First-principles data

| Crystal | System | Theory | Remark | Result |
|---|---|---|---|---|
| free-standing (001) slab of polar orthorhombic (Pca21) HfO2 with 4 cation layers | c-axis polarization, per 26 Å² cell: 1 extra OH⁻ on the positive side, 1 extra H⁺ on the negative side | r2SCAN on r2SCAN+rVV10 geometries | not checked against measurements; rough, as the bare film leaves this phase | energy of reaction of the pristine film with H2O, per charge pair formed on its faces (negative if exothermic) -0.925 eV |
| amorphous InGaZnO4 of low density (4.75 g/cm³) | Ga atom (bonded to 4 O; 3.53 Å from the defect) at an O vacancy holding one H (charge +1; as H on metal; the missing O was bonded to 1 In, 2 Ga and 1 Zn; nearest metals Ga at 1.9 Å, Ga at 2.2 Å, In at 2.3 Å, Zn at 2.5 Å and Ga at 3.0 Å) | DFT (r2SCAN) | not checked against measurements; a learned potential made the glass; without the cell's charged background, about 0.2 eV higher per unit of positive charge; with the core hole its sign may differ | initial-state gallium 1s core-electron binding energy minus its mean value in the film without defects -0.01 eV; initial-state gallium 1s core-electron binding energy minus that of the same atom without the defect 0.09 eV |
| OH-terminated α-cristobalite SiO2(101) bearing 4.9 single Si–OH groups per square nanometer | C atom (in C4H13N2Si; bonded to 3 H and N; one of 4 alike) of the adsorbed product of the step O-H* + SiH(NMe2)3 → O-SiH(NMe2)2* + HNMe2, at a coverage of 0.61/nm² | r2SCAN ΔSCF on r2SCAN+rVV10 geometries | not checked against measurements; the product may have lower forms | C 1s core-level shift (CLS) referenced to C with 3 H and one N as bonded neighbors in the free tris(dimethylamino)silane (3DMAS) molecule 0.10 eV; C 1s core-level shift in the initial-state approximation, referenced to C bonded to 3 H and N in gaseous HSi(NMe2)3 0.75 eV; final-state (screening) part of the C 1s shift (relative to C bonded to 3 H and N in gaseous SiH(NMe2)3) -0.65 eV |
| AlH2(acac) surface species on the (0001) facet of Ru | acac: acetylacetonate | detailed balance with unit sticking on RPBE//rev-vdW-DF2 | the same calculation in rev-vdW-DF2 missed its lab check on binding energies | log10 of the desorption rate constant in s⁻¹ at 200 °C -4.2; log10 of the desorption rate constant in s⁻¹ at 300 °C -0.4; log10 of the desorption rate constant in s⁻¹ at 400 °C 2.3 |